{"compound": "In2Al2N3P", "space_group": "Pmm2", "system": "+0.75% biaxial strain in the (001) plane", "method": "DFT (r2SCAN)", "computed energy gap [eV]": 0.00}